Within GGA-PBEsol, substitutional sulfur on the oxygen site (site 2 of 5) in monoclinic Lu2O3 (C2/m, No. 12) (1 out of 18) is found to have a calculated widest gap near the Fermi level of 3.224 eV and a calculated gap between filled and empty levels of 3.224 eV. In the lab, undoped Lu2O3 (cubic, Ia-3) shows a band gap of 5.8 eV.

Within r²SCAN, a neutral native nickel interstitial in NaNiO6I (P312, No. 149) (supercell of 27 atoms) is found to have a calculated widest gap near the Fermi level of 0.441 eV and a calculated gap between filled and empty levels of 0.441 eV.